First-principles data

[rev-vdW-DF2] CH3C(CH2)CH3 adsorbed on Al-terminated NiAl(100): ZPE change on adsorption = -0.02 eV, sum of net atomic Bader charges over the adsorbate = -1.39 e, change in work function due to adsorption of one adsorbate per 1.0 nm² = -0.04 eV, highest harmonic wavenumber of the adsorbate = 2958 cm-1